{"formula": "STe3Zn4", "sg": "P-43m", "xc": "PBE", "energy of mixing from ZnTe and ZnS in the F-43m structure [meV/atom]": 42.40}